First-principles data

1. CrSeI (P2$_{1}$/m), Sb$_{Se}$ defect, 1/8 substitution: r2SCAN+rVV10 (remark: doubtful) net spin moment of the cell 23 μB, largest spin moment on one atom 3.099 μB